Simulation summary

In5P4Sb (R3m), (11-20) surface, 4.2 Å film by PBEsol → EA 3.66 eV
tetragonal NiPdFeMn (P4mm, no. 99), (110) surface, 7.6 Å thin film by optB88-vdW (remark: doubtful: it includes the strain energy of another functional's geometry) → γ_surf 1.98 J/m²